{"compound": "PdPb2", "space_group": "I4/mcm", "system": "(100)-oriented surface, 6.9 Å film", "method": "rev-vdW-DF2", "N(E) within ~0.2 eV of E_F [states/eV per atom]": 0.359}
{"compound": "Ni4AgAl5", "space_group": "P4/mmm", "system": "(110)-oriented surface, 8.1 Å film", "method": "hybrid DFT (HSE06)", "N(E) within ~0.2 eV of E_F [states/eV per atom]": 0.333}
{"compound": "Ta2MoGa", "space_group": "P4/mmm", "system": "(110)-oriented surface, 7.0 Å film", "method": "hybrid DFT (HSE06)", "N(E) within ~0.2 eV of E_F [states/eV per atom]": 0.485}
{"compound": "Mg4In4Sn", "space_group": "I4/mmm", "system": "(001) surface, 6.6 Å film", "method": "DFT-PBEsol", "remark": "doubtful", "N(E) within ~0.2 eV of E_F [states/eV per atom]": 0.532}
{"compound": "In3Ga4Ge2", "space_group": "P-62m", "method": "DFT (r2SCAN)", "N(E) within ~0.2 eV of E_F [states/eV per atom]": 0.363}
{"compound": "Co5Si", "space_group": "P4/mmm", "system": "(101) surface, 5.0 Å film", "method": "DFT-PBEsol", "N(E) within ~0.2 eV of E_F [states/eV per atom]": 1.202, "spin polarization near E_F [%]": -55.86, "largest single-site spin moment (m_max) [μB]": 1.870}
{"compound": "Co4PdNi", "space_group": "Amm2", "system": "(010) surface, 5.1 Å film", "method": "hybrid DFT (HSE06)", "remark": "doubtful: the run may have ended in a false, metastable or unconverged electronic or spin state", "N(E) within ~0.2 eV of E_F [states/eV per atom]": 0.183, "spin polarization near E_F [%]": 16.34, "largest single-site spin moment (m_max) [μB]": 2.279}
{"compound": "V5Si3 (pentavanadium trisilicide)", "space_group": "I4/mcm", "system": "(101)-oriented surface, 4.2 Å film", "method": "DFT (r2SCAN)", "N(E) within ~0.2 eV of E_F [states/eV per atom]": 0.837}
{"compound": "HfCoSi", "space_group": "P4/nmm", "system": "(100)-oriented surface, 11.1 Å film", "method": "DFT-PBEsol", "N(E) within ~0.2 eV of E_F [states/eV per atom]": 0.717}
{"compound": "Co3Cu", "space_group": "R-3m", "system": "(11-20)-oriented surface, 7.4 Å film", "method": "DFT-PBEsol", "N(E) within ~0.2 eV of E_F [states/eV per atom]": 1.026, "spin polarization near E_F [%]": -67.70, "largest single-site spin moment (m_max) [μB]": 1.855}
{"compound": "BaCoSi2", "space_group": "Pmmn", "method": "DFT (LDA)", "N(E) within ~0.2 eV of E_F [states/eV per atom]": 0.545}
{"compound": "ScCo4Sb2", "space_group": "P42/mnm", "system": "(100)-oriented surface, 7.3 Å film", "method": "BEEF-vdW", "N(E) within ~0.2 eV of E_F [states/eV per atom]": 1.062, "spin polarization near E_F [%]": -68.49, "largest single-site spin moment (m_max) [μB]": 1.750}